First-principles data

Compound	Symmetry	System	Functional	Remark	Formation enthalpy [eV/atom]
ordered Hf0.5Zr0.5STe0.75Se0.25	-	2D sheet	DFT (PBEsol)	doubtful: it includes the strain energy of another functional's geometry	-1.23
tetragonal Ti3Pd5	P4/mmm	-	r2SCAN meta-GGA	doubtful: it includes the strain energy of another functional's geometry	-0.64
In5GaAsSb5	Cm	-	DFT (PBE)	-	-0.12
rhombohedral InGaNAs	R3m	-	DFT-LDA	doubtful: it includes the strain energy of another functional's geometry	0.12
rhombohedral ordered AlP0.5Sb0.5	R3m	-	r2SCAN+rVV10	doubtful: it includes the strain energy of another functional's geometry	-0.38
monoclinic GaAlS3	Cm	-	PBE+D3(BJ)	doubtful: it includes the strain energy of another functional's geometry	-0.98
rhombohedral Na2Cd3Se3S	R3m	-	PET-OMAD-S (machine-learned potential)	-	-0.68
Ga3Al3As4P2	P1	-	revPBE+D3(BJ)	doubtful: it includes the strain energy of another functional's geometry	-0.36
monoclinic ZrPdTe4	C2/m	-	MACE-MPA-0 (machine-learned potential)	-	-0.54
tetragonal Cs2InBiBr4Cl2	I4/mmm	-	DFT (PBE)	-	-1.36
monoclinic ZrSnS4	P2/m	-	r2SCAN meta-GGA	doubtful: it includes the strain energy of another functional's geometry	-1.08
tetragonal palladium diarsenide (PdAs2)	I4/mmm	2D sheet, 1 layer	rev-vdW-DF2	doubtful: it includes the strain energy of another functional's geometry	0.05